Mo2GaC MAX phase (P63/mmc), -1% uniaxial strain along [1-100] by DFT (r2SCAN) (remark: without LO-TO splitting) -> maximum zone-center phonon frequency (no LO-TO splitting) 621 cm⁻¹
SrPd₂GaP (I4mm, No. 107) by hybrid DFT (HSE06) (remark: without LO-TO splitting) -> maximum zone-center phonon frequency (no LO-TO splitting) 264 cm⁻¹
ZrNi₂Cd₃ (P6/mmm, No. 191) by hybrid DFT (HSE06) (remark: without LO-TO splitting) -> maximum zone-center phonon frequency (no LO-TO splitting) 280 cm⁻¹
Ta₄W (R3̄m, No. 166), -3% uniaxial strain along [11-20] by DFT (r2SCAN) (remark: without LO-TO splitting) -> maximum zone-center phonon frequency (no LO-TO splitting) 179 cm⁻¹
Sc2AlGaN4 (C2/m), +1.2% biaxial strain in the (001) plane by DFT (r2SCAN) (remark: without LO-TO splitting) -> maximum zone-center phonon frequency (no LO-TO splitting) 673 cm⁻¹
Rb₂HfCl₂I₄ (C2/m, No. 12), -0.5% uniaxial strain along [100] by hybrid DFT (HSE06) (remark: without LO-TO splitting) -> maximum zone-center phonon frequency (no LO-TO splitting) 287 cm⁻¹
In₃AlPSb₃ (P3m1, No. 156) by DFT (PBEsol) (remark: without LO-TO splitting) -> maximum zone-center phonon frequency (no LO-TO splitting) 311 cm⁻¹
SrPbFeBiO₆ (F4̄3m, No. 216), on the lattice of SrPbFeNbO6 by DFT (PBEsol) (remark: doubtful; without LO-TO splitting) -> maximum zone-center phonon frequency (no LO-TO splitting) 636 cm⁻¹
Cu₂CdSnSTe₃ (Cm, No. 8), at 2 GPa by DFT (PBEsol) (remark: without LO-TO splitting) -> maximum zone-center phonon frequency (no LO-TO splitting) 304 cm⁻¹
Ba₂ZrTiN₄ (P4mm, No. 99) by DFT (r2SCAN) (remark: without LO-TO splitting) -> maximum zone-center phonon frequency (no LO-TO splitting) 779 cm⁻¹
Cu₂TiCl₆ (R3, No. 146) by r2SCAN+D3(BJ) (remark: without LO-TO splitting) -> maximum zone-center phonon frequency (no LO-TO splitting) 331 cm⁻¹
Cd₂Sn₂S₃Se (R3m, No. 160) by DFT (PBEsol) (remark: without LO-TO splitting) -> maximum zone-center phonon frequency (no LO-TO splitting) 236 cm⁻¹
GaB₃As₃Sb (P3m1, No. 156) by DFT (r2SCAN) (remark: without LO-TO splitting) -> maximum zone-center phonon frequency (no LO-TO splitting) 664 cm⁻¹
Co₃Si₂ (R3̄m, No. 166), on the lattice of Co3Ge2 by DFT (r2SCAN) (remark: without LO-TO splitting) -> maximum zone-center phonon frequency (no LO-TO splitting) 405 cm⁻¹
CsNaSe (P42/mmc) by PET-OMat-S (machine-learned potential) (remark: without LO-TO splitting) -> maximum zone-center phonon frequency (no LO-TO splitting) 131 cm⁻¹
CaCuMnGe₂ (I4̄m2, No. 119) by hybrid DFT (HSE06) (remark: without LO-TO splitting) -> maximum zone-center phonon frequency (no LO-TO splitting) 240 cm⁻¹